{"formula": "Ir₂Sn₃", "sg": "C2/c", "xc": "r²SCAN", "ΔH_f [eV atom⁻¹]": -0.2}
{"formula": "SrAg₂Te₂", "sg": "P3̄m1", "xc": "r2SCAN+SOC", "remark": "doubtful: it includes the strain energy of another functional's geometry", "ΔH_f [eV atom⁻¹]": -0.9}
{"formula": "Au₂Cu₃AgIn₈", "sg": "P1", "xc": "r²SCAN", "ΔH_f [eV atom⁻¹]": -0.1}
{"formula": "double perovskite MgLa₂ZrO₆", "xc": "GGA-PBEsol", "ΔH_f [eV atom⁻¹]": -3.4}
{"formula": "Ti₈Al₂C₃N₃", "sg": "P3̄m1", "xc": "HSE", "ΔH_f [eV atom⁻¹]": -1.3}
{"formula": "nickel orthovanadate (Ni₃V₂O₈)", "sg": "Cmce", "xc": "rMS-RPBEl", "remark": "doubtful: it includes the strain energy of another functional's geometry", "ΔH_f [eV atom⁻¹]": -1.6}
{"formula": "Ga₂Al₃PSb₂As₂", "sg": "C2", "xc": "HSE", "ΔH_f [eV atom⁻¹]": -0.4}
{"formula": "ZrW2O8", "sg": "C2/c", "xc": "MS0", "remark": "doubtful: it includes the strain energy of another functional's geometry", "ΔH_f [eV atom⁻¹]": -2.5}
{"formula": "In₂Ga₂BAs₅", "sg": "I4̄m2", "xc": "r²SCAN", "ΔH_f [eV atom⁻¹]": -0.2}
{"formula": "Na₂MgSnSe₄", "sg": "I4̄", "xc": "r²SCAN", "ΔH_f [eV atom⁻¹]": -1.1}
{"formula": "Rh5Cu2", "sg": "Immm", "xc": "r²SCAN", "ΔH_f [eV atom⁻¹]": 0.1}
{"formula": "Ti₆Ru₄CuRh", "sg": "I4/mmm", "xc": "vdW-DF-C09", "remark": "doubtful: it includes the strain energy of another functional's geometry", "ΔH_f [eV atom⁻¹]": -0.7}
{"formula": "V₁₁Ir", "sg": "Immm", "xc": "GGA-PBEsol", "ΔH_f [eV atom⁻¹]": -0.2}
{"formula": "Mg2B", "sg": "P-3m1", "xc": "GGA-PBEsol", "ΔH_f [eV atom⁻¹]": -0.1}
{"formula": "TaSn₂S₄Se₂", "sg": "C2/m", "case": "two-dimensional structure, 1 layer", "xc": "rVV10", "ΔH_f [eV atom⁻¹]": -0.5}
{"formula": "NbCo₆Al₅", "sg": "Cmmm", "xc": "GGA-PBEsol", "ΔH_f [eV atom⁻¹]": -0.5}
{"formula": "AgAu3Hg4Se3S", "sg": "P1", "xc": "PET-MAD-S 1.6 (machine-learned potential)", "ΔH_f [eV atom⁻¹]": -0.2}
{"formula": "Zr₃VS₈", "sg": "R3̄m", "xc": "rVV10", "ΔH_f [eV atom⁻¹]": -1.5}
{"formula": "KNaLaNbO₅", "sg": "P4/nmm", "xc": "HSE", "ΔH_f [eV atom⁻¹]": -2.8}
{"formula": "AlGa₃S₆", "sg": "Cm", "xc": "vdW-DF2", "ΔH_f [eV atom⁻¹]": -0.9}
{"formula": "Li₃Ce₂C₄O₁₂F", "sg": "P6₃/mmc", "xc": "HSE", "remark": "doubtful: it includes the strain energy of another functional's geometry", "ΔH_f [eV atom⁻¹]": -2.3}
{"formula": "NbNiB₂", "sg": "Pnma", "xc": "SevenNet-l3i5 (machine-learned potential)", "ΔH_f [eV atom⁻¹]": -0.6}
{"formula": "ZrFe₄Ge₂", "sg": "P4₂/mnm", "xc": "r²SCAN", "remark": "doubtful", "ΔH_f [eV atom⁻¹]": -0.2}
{"formula": "CaHgBr₂", "sg": "R3̄m", "xc": "PET-OMat-S (machine-learned potential)", "ΔH_f [eV atom⁻¹]": -1.6}
{"formula": "Rb₂ScSbTe₄", "sg": "P2/m", "xc": "r²SCAN", "ΔH_f [eV atom⁻¹]": -1.0}
{"formula": "CsRbK₄Br₆", "sg": "C2/m", "xc": "GGA-PBEsol", "ΔH_f [eV atom⁻¹]": -1.9}
{"formula": "MgRhSb", "sg": "F4̄3m", "xc": "PET-OMat-S (machine-learned potential)", "ΔH_f [eV atom⁻¹]": -0.5}
{"formula": "Sc₄BiSbS₂", "sg": "C2/c", "xc": "HSE", "ΔH_f [eV atom⁻¹]": -1.4}
{"formula": "SnBiSe3", "sg": "P21/m", "xc": "MS1", "remark": "doubtful: it includes the strain energy of another functional's geometry", "ΔH_f [eV atom⁻¹]": -0.3}
{"formula": "Ir₂Cu₂S₅O", "sg": "P1", "xc": "optPBE-vdW", "remark": "doubtful: it includes the strain energy of another functional's geometry", "ΔH_f [eV atom⁻¹]": -0.4}
{"formula": "HgMoNiIr", "sg": "I4/mmm", "xc": "PET-OMat-S (machine-learned potential)", "ΔH_f [eV atom⁻¹]": 0.1}
{"formula": "TiWCr₂N₂", "sg": "P4mm", "xc": "PET-OMat-S (machine-learned potential)", "ΔH_f [eV atom⁻¹]": -0.7}